We ran RPBE on rescaled rev-vdW-DF2 geometries on the CoAl(110) slab with one B atom substituted at the Co site 0.2 Å below its Al/Co-terminated surface (remark: the same calculation in rev-vdW-DF2 missed its lab check on pure metals; reference state: run without spin, though it may be magnetic) and found that its ΔE_seg (this site minus the equivalent site at 4.1 Å depth) is -1.29 eV. We ran scalar-relativistic PBE0 on the Na + Mg system (two neutral atoms in free space) (energies in the center-of-mass system, classical scattering by the repulsive branch of the lowest state identified) (remark: not checked against measurements) and found that its σm at 100 eV is 2.31 Å², its σm at 300 eV is 1.26 Å², its σm at 1000 eV is 0.498 Å² and its σm at 3000 eV is 0.199 Å². We ran r²SCAN+rVV10 on a slab model of the tetragonal ZrO2 (001) surface (P42/nmc, free-standing, 6 cation layers) (reference cell for hkl: 3.6 × 3.6 × 5.2 Å, O → NH substitutions per face: 1 per 26 Å²) (remark: not checked against measurements) and found that its surface stress fxx (x along the 5.08 Å cell edge, tensile > 0) is 1.17 N/m, its surface stress component perpendicular to the 5.08 Å axis (positive in tension) is 1.17 N/m and its unsigned shear surface stress along the cell's 5.08 Å side is 5.07 N/m. We ran PBEsol on rescaled r²SCAN geometries (VASP) on Al on Ge's site at the coherent twin boundary on (111) in Ge (Fd-3m) (charge 0, with its carrier, as in a heavily doped crystal) (remark: not checked against measurements) and found that its segregation energy at the site closest to the fault plane (negative = bound) is -0.004 eV. When the aqueous cleavage of the Sn-O bond of Sn(OH)3-OGa(OH)2(H2O) (a cluster model of an oxide of In, Ga, Zn or Sn, such as IGZO or ITO) by H3PO4 (3 further explicit waters, etchant at 1 mol/L, a path on which the metal first binds the new group) is calculated with ωB97M-V/SMD//B3LYP-D4 (remark: this method missed its lab check; includes the metal's uptake of water; the metal may hold too few waters; forms with a further bridge, which can be much lower, were left out), the relative Gibbs energy of the pre-reactive complex (25 °C, separated reactants as zero) is -35.6 kJ/mol, the G_rel of the 1st TS (forming Sn–O bond, 25 °C, zero at separated reactants) is -33.1 kJ/mol, the ΔG(INT1) at 25 °C relative to separated reactants (scissile bond intact, incoming non-water ligand coordinated to the metal) is -55.0 kJ/mol, the ΔG(TS2, 2 H transfers) vs. separated reactants at 25 °C is -51.9 kJ/mol, the relative Gibbs energy ΔG of INT2 (bond uncleaved, incoming non-water group bound to the metal, 25 °C, separated reactants as zero) is -95.5 kJ/mol and the Gibbs energy ΔG of transition state 3 (tin–oxygen bond formation) at 25 °C with respect to the reactants at infinite separation is -68.2 kJ/mol. We ran detailed balance with unit sticking on r²SCAN+rVV10//rev-vdW-DF2 on H2O2(ads) on Ir(111) (remark: the same calculation in rev-vdW-DF2 missed its lab check on binding energies) and found that its log10 k_des(200 °C) in s⁻¹ is 7.1, its log10 k_des(300 °C) in s⁻¹ is 8.6 and its log10 k_des(400 °C) in s⁻¹ is 9.5. We ran optB88-vdW//rev-vdW-DF2 on the reaction 2 Ni(iPr-dad)2(g) + SiCl4(g) → Ni2Si(s) + 4 CH3CN(g) + 10 C2H4(g) + 4 HCN(g) + 2 H2(g) + 4 HCl(g) (iPr-dad: 1,4-diisopropyl-1,4-diazabutadiene) (remark: this method missed its lab check, putting depositions too far uphill) and found that its ΔE_elec of reaction is 19.59 eV, its thermodynamic driving force as ΔG of reaction at 200 °C, each gas at 1 bar is 0.93 eV, its thermodynamic driving force as ΔG of reaction at 300 °C, each gas at 1 bar is -2.47 eV and its thermodynamic driving force as ΔG of reaction at 400 °C, each gas at 1 bar is -5.85 eV. When the gas-phase reaction HfCl3(NHEt) → HfCl3 + NHEt is calculated with a collision-limit estimate on r²SCAN-D4//PBE0-D3(BJ) (remark: not checked against measurements), the upper bound on log10(k∞/s⁻¹) at 200 °C is -26.0, the upper bound on log10(k∞/s⁻¹) at 300 °C is -18.2 and the upper bound on log10(k∞/s⁻¹) at 400 °C is -12.7.